[r2SCAN + Landauer transport] S at the Σ = 9 (114)[11̄0] symmetric tilt grain boundary in bcc Mo, interstitial, 2.37 solute atoms/nm² (remark: this method missed its lab check on pure metals' clean boundaries; may not be converged): solute-induced increase in specific grain boundary resistance = 0.136 fΩ m², RA product = 1.03 fΩ m², ⟨R⟩, average electron reflection probability = 55.8 %, G/A (Landauer) = 0.5433 ×10¹⁵ S/m²
[PBEsol + Landauer transport] Si at the Σ7(321)[1̄11] symmetric tilt GB in fcc Rh, sitting substitutionally on Rh positions, solute excess counted as 1.23 solute atoms per nm² (remark: the same calculation in r2SCAN missed its lab check on pure metals' clean boundaries; may not be converged): solute-induced increase in specific grain boundary resistance = -0.011 fΩ m², RA product = 0.496 fΩ m², ⟨R⟩, average electron reflection probability = 53.2 %, G/A (Landauer) = 1.073 ×10¹⁵ S/m²
[r2SCAN + Landauer transport] aluminum in place of ruthenium at an asymmetric 52.2° Σ75 (3 4̄ 0)/(2 1̄1 10) grain boundary in RuAl with the CsCl structure, most stable configuration found, antisite areal density 5.99 nm⁻² (remark: this method missed its lab check on pure metals' clean boundaries; includes any change in the boundary's own structure; a lower structure may exist; may depend on the cell's size): solute-induced increase in specific grain boundary resistance = 1.36 fΩ m²
[r2SCAN + Landauer transport] titanium at the Σ5 [001](210) symmetrical tilt grain boundary in fcc copper, sitting substitutionally on Cu positions, solute excess counted as 1.17 solute atoms per nm² (remark: this method missed its lab check on pure metals' clean boundaries; the solute changed the boundary's structure; may not be converged): solute-induced increase in specific grain boundary resistance = 0.16 fΩ m², RA product = 0.301 fΩ m², ⟨R⟩, average electron reflection probability = 25.9 %, G/A (Landauer) = 0.8584 ×10¹⁵ S/m²
[LAK + Landauer transport] Cl substituting for Ni at the Σ9 (221)[1-10] symmetric tilt grain boundary in CsCl-type NiAl, 4.06 solute atoms per nm² (remark: the same calculation in r2SCAN missed its lab check on pure metals' clean boundaries; a lower structure may exist; the solute changed the boundary's structure; may not be converged): solute-induced increase in specific grain boundary resistance = 1.19 fΩ m², RA product = 2.36 fΩ m², ⟨R⟩, average electron reflection probability = 71.5 %, G/A (Landauer) = 0.3021 ×10¹⁵ S/m²
[PBEsol + Landauer transport] W at the (11-24)[1-100] symmetric tilt grain boundary in hcp Ru, substituting for Ru, 1.55 solute atoms per nm² (remark: the same calculation in r2SCAN missed its lab check on pure metals' clean boundaries; may not be converged): solute-induced increase in specific grain boundary resistance = -0.004 fΩ m², RA product = 0.737 fΩ m², ⟨R⟩, average electron reflection probability = 56.4 %, G/A (Landauer) = 0.7648 ×10¹⁵ S/m²